DFT results

Calculations on TiCu$_2$SeTe$_2$ (Cmc2$_1$) (-1.5% strain applied along the [010] axis) with DFT-PBEsol yield a V/N of 20.3 Å³/atom.
Calculations on HfIn$_2$MgO$_6$ (R$\bar{3}$) (-1% strain applied along the [1$\bar{1}$00] axis) with DFT-PBEsol yield a calculated smallest valence-to-conduction band gap at the same k-point of 2.627 eV.
With hybrid DFT (HSE06), we obtain for BaAgP (P63/mmc) a calculated band gap of 0.62 eV.
With DFT (r2SCAN), we obtain for GaRhV$_3$Nb$_3$ (R3) an electronic density of states near the Fermi level (within about 0.2 eV) of 1.083 states/eV per atom.
With AM05, we obtain for MnCu$_4$Te$_4$ (I$\bar{4}$2m) a magnetic moment per atom of 0.38 μB/atom.
With MS2, we obtain for AlFeKH$_6$ (P312) (in the KOsAlH$_6$ lattice) a CBM effective mass of 1.53 m₀.
Calculations on BaSe (P6$_3$/mmc) with DFT-PBEsol yield a CBM effective mass of 0.54 m₀.
Calculations on Sc$_3$SiN$_2$ (P6$_3$/mmc) (at 6 GPa) with DFT-PBEsol yield an electronic density of states near the Fermi level (within about 0.4 eV) of 0.194 states/eV per atom.